MgS2 (space group R-3m), (11-20)-oriented surface, 5.9 Å thick film / vdW-DF-cx (remark: doubtful: it includes the strain energy of another functional's geometry) / surface energy: 0.83 J/m2
AlGaP2 (space group P3m1), (11-20) surface, 7.8 Å film / DFT-LDA (remark: doubtful: it includes the strain energy of another functional's geometry) / surface energy: 0.92 J/m2